Formula; Space group; Case; Method; Remark; ¹³C Fermi contact term a [MHz]; b(¹³C) (where A∥ = a + 2b) [MHz]
4H-SiC; P63mc; N on C's site next to a vacancy of Si, 4H polytype, charge -2, spin 1/2, on the hexagonal site of C and the quasi-cubic site of Si, about C1 symmetry, nucleus: C with 3 Si at 1.83 to 1.84 Å, with the most spin; r²SCAN on HSE06 geometries; in a test radical the isotropic part was over 25% off the all-electron value; 160; 59.3